Calculated properties

According to optPBE-vdW, ZnHf2In3 intermetallic (space group P2/m) has a calculated E_gap of 0.00 eV. Experiment gives unstrained MgSe (zinc blende, F-43m) a band gap of 4.05 eV (300 K). According to hybrid DFT (HSE06), magnesium selenide (space group R3m) (+0.8% uniaxial deformation along [1-100]) has a calculated E_gap of 3.63 eV. According to hybrid DFT (HSE06), Al6As5N (space group P31m) has a calculated E_gap of 1.56 eV. At the WC level, magnesite (magnesium carbonate) (space group R-3c) (-1.5% (0001) biaxial strain) shows a calculated E_gap of 4.84 eV. At the DFT (PBEsol) level, InAl3P3As (space group Pmm2) (on the lattice of GaAl3P3As) shows a calculated E_gap of 1.16 eV. At the r2SCAN+rVV10 level, ordered PbSi0.25Ge0.75 (space group R3m) shows a calculated E_gap of 0.00 eV. At the N12 level, the titanium vanadium carbide Ti3VC2 (space group R-3m) shows a calculated E_gap of 0.00 eV. According to hybrid DFT (HSE06), yttrium monocarbide (space group Cmcm) (lattice parameters set to YB values) has a calculated E_gap of 0.00 eV. At the hybrid DFT (HSE06) level, SnZn3Se3Te (space group P3m1) shows a calculated E_gap of 0.98 eV. At the Hartree-Fock+SOC level, In4AlAs2Sb3 (space group Imm2) shows a calculated E_gap of 5.47 eV. According to DFT-LDA, TiV2Si2C5 (space group P3m1) (lattice parameters set to TiNb2Si2C5 values) has a calculated E_gap of 0.00 eV. According to hybrid DFT (HSE06), Sc3Zr3Ru3CuPt2 (space group Imm2) has a calculated E_gap of 0.00 eV.